Simulation summary

Calculations on MgAl2GeO6 (P-3m1) with QSGW yield a computed energy gap of 4.02 eV.
Calculations on HfNbSiGe (P21/m) with PET-OMat-S (machine-learned potential) yield a bulk elastic modulus of 148 GPa.
With WC+SOC, we obtain for CaAg2S2 (P-3m1) (P = 5 GPa) a reciprocal of the direction-averaged inverse hole effective mass of 0.367 m_e.
Calculations on Ti3MoCo2 (P-3m1) with BEEF-vdW (remark: doubtful: it includes the strain energy of another functional's geometry) yield a formation energy from the elements of -0.30 eV atom⁻¹.
With GGA-PBEsol, we obtain for Sc3Zr3MnSb2 (P-62m) (at 3 GPa) a DOS within ~0.2 eV of E_F of 1.266 states/eV per atom, a maximum site-projected spin moment of 0.058 μB and a spin polarization near E_F of 2.30 %.
With EAM (force field), we obtain for MgAu5Ag2 (I4/mmm) a shear modulus (VRH average) of 29.31 GPa, a Young's modulus (Voigt–Reuss–Hill average) of 81.98 GPa, an elastic stiffness constant C11 of 156.5 GPa, an elastic stiffness constant C12 of 131.9 GPa, an elastic stiffness constant C13 of 121.2 GPa and an elastic stiffness constant C33 of 150.2 GPa.
Calculations on LiAgSiSSe2 (P21) with SOGGA11-X yield a computed energy gap of 4.80 eV.
With GGA-PBEsol, we obtain for MgRh4CoGa2 (P4/mmm) (strained +3.6% in shear between [001] and [110]) a net spin moment of 0.39 Bohr magnetons per atom.
With EAM (force field), we obtain for CoAu5 (Cmmm) (remark: not the ground state) a lowest optical phonon frequency at Γ (imaginary shown as negative) of 70.13 cm⁻¹.
With GGA-PBEsol, we obtain for NaFeClBr3 (P1) a net spin moment of 0.00 Bohr magnetons per atom.
With LDA, we obtain for Si4CSn3 (R3m) a DOS within ~0.2 eV of E_F of 0.163 states/eV per atom.
With HISS, we obtain for Co3Ga (Cmcm) (no spin) a computed energy gap of 0.00 eV.